Simulation summary

CH2CCH adsorbed on Ru(10-11)
functional: rev-vdW-DF2
shortest interfacial C–Ru bond, adsorbate C to surface Ru: 2.05 Å
maximum C-H bond length within the adsorbate: 1.14 Å
longest carbon-carbon bond length in the adsorbate: 1.44 Å